Calculated properties

Ta$_{10}$Ge$_6$C in P$\bar{3}$1m by r²SCAN -> bulk modulus 219 GPa